Simulation summary

- SiMe3(NMe2) adsorbed on a free monolayer of MoS2, with one top S in 16 missing, molecular adsorption, coverage 0.72 nm⁻²: r²SCAN+rVV10 net Bader charge on the adsorbate 0.02 e, vacuum level shift on adsorption -0.28 eV
- gas-phase reaction BiEt → Bi + Et: ωB97M-V//PBE0-D3(BJ) (remark: not checked against measurements) bond dissociation enthalpy at 298 K 151.6 kJ/mol, Gibbs energy of reaction at 298 K and 1 bar 114 kJ/mol, Gibbs energy of reaction at 500 K and 1 bar 88 kJ/mol, Gibbs energy of reaction at 700 K and 1 bar 62 kJ/mol
- symmetric Σ9 (221)[1$\bar{1}$0] tilt boundary with P-for-Al substitution in RuAl (CsCl prototype), 1.25 solutes per nm² of boundary: DFT (PBEsol) (remark: not checked against measurements) segregation energy from the same sort of site in bulk RuAl (negative if bound) (most stable site) -0.59 eV
- polar orthorhombic (Pca21) ZrO2 with La on 3.12% of the cation sites, Al on 3.12% of the cation sites and compensating vacancies on 1.56% of the O sites, stress-free, one quasi-random Zr30LaAlO63 cell, single domain, axis 1 the long one and 3 along the polarization as counted from fluorite: DFT (r2SCAN) (remark: not checked against measurements) elastic constant C44 83 GPa, elastic constant C55 79 GPa, elastic constant C66 109 GPa
- In-Ga-Zn oxide (amorphous, 2:1:1 metal atomic ratio), O atom (bonded to 1 In, 1 Ga and 1 Zn; 2.91 Å from the defect) at an O vacancy holding one H (charge -1; as H on metal; the missing O was bonded to 1 Ga and 2 Zn; nearest metals Zn at 1.6 Å, Ga at 1.6 Å, Zn at 2.2 Å, Zn at 2.6 Å and In at 3.3 Å): DFT (r2SCAN) (remark: not checked against measurements; a learned potential made the glass; the structure isn't a minimum in HSE06; it may ionize in a larger cell; metals trap two of the electrons, and in HSE06 such forms are almost never as stable as charge +1; without the cell's charged background, about 0.2 eV higher per unit of positive charge; with the core hole its sign may differ) initial-state O 1s binding-energy shift (relative to its element's mean in the defect-free film) -0.30 eV, initial-state O 1s binding-energy shift (relative to the same atom without the defect) -0.14 eV
- In-Ga-Zn oxide (amorphous, 4:1:1 metal atomic ratio), mean spectrum of 8 random O atoms, quenched structure 3, no defects, broadening of 1 eV, energy axis shifted so the ZnO peak matches experiment: r²SCAN with half a core hole (remark: such values missed their lab check; a learned potential made the glass) onset of the O K-edge absorption (where the cross-section reaches 0.25 Mb) 531.61 eV, centroid of the O K-edge absorption (over 528 to 548 eV) 538.49 eV, peak energy of the O K-edge absorption (1st of 2 peaks) 533.8 eV, peak energy of the O K-edge absorption (2nd of 2 peaks) 537.8 eV
- In-Ga-Zn oxide (amorphous, 1:2:1 metal atomic ratio), Ga atom (bonded to 4 O; 3.18 Å from the defect) (the lower in coupling of 2 such) at interstitial H (charge +1; as a hydroxyl; nearest metals Zn at 2.5 Å, Zn at 2.5 Å, Zn at 2.5 Å, Ga at 3.2 Å and Ga at 3.2 Å): HSE06 on r²SCAN geometries (remark: such values missed their lab check; a learned potential made the glass) quadrupole coupling C_Q of ⁷¹Ga 12.1 MHz
- the reaction acac* → CH3C(O)CC(CH3)O* + H* on Al/Ni-terminated NiAl(110), acac: acetylacetonate: harmonic transition-state theory on rev-vdW-DF2 (remark: this method missed its lab check on barriers) log10 of the forward rate constant in s⁻¹ (200 °C) 7.0, log10 of the forward rate constant in s⁻¹ (300 °C) 7.9, log10 of the forward rate constant in s⁻¹ (400 °C) 8.5, log10 of the backward rate constant in s⁻¹ (300 °C, per site at unit coverages) 7.3
- aluminum interstitial in amorphous Ru$_{72}$B$_{28}$, relaxation started from the biggest holes in the network, averaged over sites: RPBE on r²SCAN geometries (remark: not checked against measurements; a learned potential made the glass) solution energy (against bulk Al) -0.31 eV
- amorphous InGaZnO4 of low density (5.53 g/cm³), In atom (bonded to 5 O and 1 H; to 6 O without the defect; 2.20 Å from the defect) at an O vacancy holding two H (charge +2; as one H on metal and a hydroxyl; the missing O was bonded to 1 In and 2 Ga; nearest metals Ga at 1.7 Å, In at 2.2 Å, Ga at 2.5 Å, Zn at 3.0 Å and Ga at 3.5 Å): LAK on r²SCAN geometries (remark: such values missed their lab check, which had only other elements; a learned potential made the glass) quadrupole coupling C_Q of ¹¹⁵In -216 MHz
- one V atom on free-standing monolayer h-BN with a six-atom hole (one ring) whose 6 rim atoms each carry one H: rev-vdW-DF2 on r²SCAN+rVV10 geometries (remark: the same calculation in r2SCAN+rVV10 missed its lab check) binding energy (at its deepest site, against the free atom, positive if bound) 0.78 eV, energy relative to the free atom (at the transition state for passing through) -0.23 eV, energy relative to an adatom on the pristine sheet (at its deepest site) -0.01 eV, energy relative to an adatom on the pristine sheet (at the transition state for passing through) 0.54 eV
- reaction Ru(Me-amd)(CO)2* → Ru(Me-amd)(CO)* + CO* on Ru/Si-terminated CsCl-type RuSi(110), Me-amd: N,N'-dimethylacetamidinate: harmonic transition-state theory on optB88-vdW//rev-vdW-DF2 (remark: the same calculation in rev-vdW-DF2 missed its lab check on barriers) log10 of the forward rate constant in s⁻¹ (200 °C) 6.9, log10 of the forward rate constant in s⁻¹ (300 °C) 8.2, log10 of the forward rate constant in s⁻¹ (400 °C) 9.2, log10 of the backward rate constant in s⁻¹ (300 °C, per site at unit coverages) 6.4